First-principles data

We ran WC on ordered PbSnTe0.5SSe0.5 (Cm) (remark: doubtful: it includes the strain energy of another functional's geometry) and found that its Pb2Sn2S3Se–Pb2Sn2Te3Se mixing energy (Cm endmembers as reference) is 13.86 meV atom⁻¹.